Calculated properties

r²SCAN gives CaCu2Al3 (Cmcm) a mean Bader basin volume (Ca) of 15.2 Å³, a mean Bader basin volume (Cu) of 21.7 Å³ and a mean Bader basin volume (Al) of 15.4 Å³.
r²SCAN gives ThGa2 (P6/mmm) a mean Bader basin volume (Th) of 25.0 Å³ and a mean Bader basin volume (Ga) of 20.8 Å³.
r²SCAN+rVV10 gives RbLiU₂Se₅ (No. 140) a mean Bader basin volume (Rb) of 26.5 Å³, a mean Bader basin volume (Li) of 3.7 Å³, a mean Bader basin volume (U) of 20.1 Å³ and a mean Bader basin volume (Se) of 32.3 Å³.
r²SCAN gives Ba3Cu4P4 (P-3m1) a mean Bader basin volume (Ba) of 25.9 Å³, a mean Bader basin volume (Cu) of 15.7 Å³ and a mean Bader basin volume (P) of 25.1 Å³.